{"formula": "monoclinic HfO2", "sg": "No. 14", "case": "N(i)-Ti(Hf), total magnetic moment 0 μB for q = +3 and 1 μB for q = +2, metastable configuration at q = +2", "xc": "DD-r²SCAN + one-dimensional multiphonon theory with HSE06 coupling", "remark": "it has rearranged away from the named sites; other routes probably dominate; depends on where the coupling is taken; such values missed their lab check badly, and real capture can be far faster", "direct multiphonon capture cross-section at 300 K (electron capture at charge +3) [cm²]": 9.3e-23}